r²SCAN gives Ti2GaB2 [P-6m2] a shear modulus G of 139 GPa and an E-modulus of 327 GPa. r2SCAN+rVV10 predicts that CsI2Cl5 [P-1] has a shear modulus G of 5 GPa and an E-modulus of 14 GPa. r²SCAN predicts that CsLa2AgHgTe5 [P2_1/c] has a shear modulus G of 14 GPa and an E-modulus of 34 GPa. r²SCAN gives Zn3Si2O7 [P2_1] a shear modulus G of 37 GPa and an E-modulus of 95 GPa. r2SCAN+rVV10 gives YPSe4 [P-1] a shear modulus G of 11 GPa and an E-modulus of 29 GPa. r²SCAN gives Al3S4 [Fd-3m] a shear modulus G of 27 GPa and an E-modulus of 74 GPa. r²SCAN predicts that GdAuO3 [Pnma] has a shear modulus G of 28 GPa and an E-modulus of 75 GPa. r2SCAN+U gives CaFeSn(PO4)3 [R3c] a shear modulus G of 59 GPa and an E-modulus of 153 GPa. r²SCAN gives Ti2V2W2Zn [I4/mmm] a shear modulus G of 37 GPa and an E-modulus of 104 GPa. r²SCAN gives Mg2Sb2Te5 [P-3m1] a shear modulus G of 16 GPa and an E-modulus of 40 GPa. r2SCAN+rVV10 predicts that Th2SCl2 [R-3m] has a shear modulus G of 16 GPa and an E-modulus of 42 GPa. r²SCAN predicts that ScAsS [P3m1] has a shear modulus G of 27 GPa and an E-modulus of 65 GPa.